Computed values

Task: estimate the r2SCAN result for Si: the Si(001) surface with 3 O added, structure 6262d9.
Answer: E − E_start -5.18 eV

Q: What does our DFT code (PBEsol) give for SiC: 4H-SiC with 3 N added and 1 C removed, structure 419646?
A: The E − E_start is -1.19 eV.

Q: What does our DFT code (PBE-D4) give for the ZIF built from Cd nodes and linkers having Br in positions 2, 4 and 5?
A: The optical refractive index is 1.519, the low-frequency dielectric constant is 2.74 and the LCD is 9.36 Å.

Task: estimate the r2SCAN result for the (10-11) surface of MgTiO2 [P63/mmc] (remark: may be polar).
Answer: surface formation energy 1.73 J/m²

Task: estimate the r²SCAN+rVV10 result for cesium thallium chloride (Cs3TlCl4) [#229].
Answer: formation enthalpy -2.04 eV per atom

Q: What does r²SCAN, harmonic give for the Ca-Au-Pb compound CaAuPb [#216]?
A: The lowest zone-centre optical mode frequency calculated with r2SCAN (negative if imaginary) is 83 cm^-1, the highest Γ-point phonon frequency without LO-TO splitting (r2SCAN) is 175 cm^-1, the lowest r2SCAN vibrational frequency among modes that double the unit cell (negative for an imaginary mode) is 45 cm^-1, the most negative vibrational frequency with the r2SCAN meta-GGA (0 if all frequencies are real) is 0 cm^-1, the max. phonon freq. (r2SCAN) is 177 cm^-1 and the average phonon frequency (r2SCAN) is 99 cm^-1.

Task: estimate the r2SCAN result for the Pt-Cu compound PtCu [#221].
Answer: volume 13.4 Å3/atom

Task: estimate the r2SCAN result for strontium iridium germanide (SrIr2Ge2) [#139].
Answer: total magnetic moment per atom 0.00 μ_B/atom

Task: estimate the r2SCAN result for the (2 1 0) surface plane of lanthanum dysprosium silicide (LaDySi) [#62].
Answer: work function φ 3.29 eV

Q: What does VASP (PBEsol, Makov-Payne) give for fourfold vacancy beside Al in Y2O3 at Δμ(O) = −2 eV?
A: The first-electron trap depth is 1.41 eV, the first-electron relaxation energy is 0.883 eV, the optical depth of the first trapped electron is 2.29 eV and the effective correlation energy U is 0.476 eV.

Task: estimate the r²SCAN+rVV10 result for indium aluminum oxide (InAlO3) [#194].
Answer: mass per unit volume 5.84 g/cm^3 and crystal binding energy relative to isolated atoms 5.60 eV per atom

Task: estimate the r2SCAN result for Ge2 Si1 V4 Zn1 [#140].
Answer: calculated band-gap energy 0.00 eV

Q: What does r2SCAN give for N5 O9 P5 Pb3 Zn1 [#1]?
A: The total magnetic moment per atom is 0.00 μ_B/atom.

Task: estimate the r2SCAN result for molybdenum nitride (Mo2N3) [#12].
Answer: total magnetic moment per atom 0.00 μ_B/atom

Experiment gives K2PdCl6 (Fm-3m) a formation enthalpy of -1187 kJ/mol (single crystal, 298 K).
Task: estimate the r²SCAN+rVV10 result for vacancy-ordered double perovskite K2PdCl6 [Fm-3m].
Answer: formation enthalpy -1.47 eV per atom

Task: estimate the r2SCAN result for the Mg-Pt compound Mg2Pt [#139].
Answer: mass per unit volume 7.80 g/cm^3, energy relative to the most stable decomposition products 86 meV atom⁻¹, crystal binding energy relative to isolated atoms 3.69 eV per atom and density of states at the Fermi energy 0.32 per eV per atom

Q: What does r2SCAN give for the Ra-Pd-Ga compound RaPd2Ga2 [#15]?
A: The total magnetic moment per atom is 0.00 μ_B/atom.

Task: estimate the r²SCAN+U result for Bi2 Ce1 O4 S1 [#123].
Answer: volume 16.2 Å3/atom

Q: What does r2SCAN give for vanadium gold aluminum carbide (V2Au4Al2C) [#164]?
A: The total magnetic moment per atom is 0.00 μ_B/atom.

Task: estimate the VASP (LDA) result for Ge:Sb (30 nm, 2×10¹⁹ cm⁻³) on Ge:Ga (1×10¹⁶ cm⁻³) annealed for 0.016 s at 780 °C.
Answer: active dopant conc. (surface) 1.51 10¹⁹ cm⁻³

Task: estimate the r2SCAN result for calcium yttrium niobium oxide (Ca2YNbO6) [#146].
Answer: formation enthalpy -3.39 eV per atom

Q: What does HSE06 give for Ac2 O2 Sb1 [#64]?
A: The calculated smallest direct gap is 1.34 eV.

Task: estimate the r²SCAN+rVV10 result for potassium sodium phosphide (K2NaP) [#194].
Answer: total magnetic moment per atom 0.00 μ_B/atom

Task: estimate the PBE result for CaScGa2 [Pmmn].
Answer: mass per unit volume 4.07 g/cm^3, energy relative to the most stable decomposition products 36 meV atom⁻¹, crystal binding energy relative to isolated atoms 3.32 eV per atom and density of states at the Fermi energy 0.75 per eV per atom